| compound | symmetry | functional | remark | E_form [eV/atom] |
|---|---|---|---|---|
| FeCo | #12 | PBEsol | - | 0.01 |
| WZrC₂ | #25 | revTPSS | - | -0.13 |
| SnTi₂Sr₃O₉ | #123 | PBE | - | -2.82 |
| zinc-blende Si₀.₅Ge₀.₅ | - | PBE | - | 0.04 |
| SnHfPb₂O₆ | #83 | PBE | doubtful: it includes the strain energy of another functional's geometry | -1.98 |
| ordered Zr₂Al₀.₅In₀.₅ | #187 | PET-OMAD-S (machine-learned potential) | - | -0.33 |
| Ca5Mn4CO13 | Pm | PBE+U | - | -2.60 |
| MoIr | P-6m2 | r²SCAN | doubtful: it includes the strain energy of another functional's geometry | -0.18 |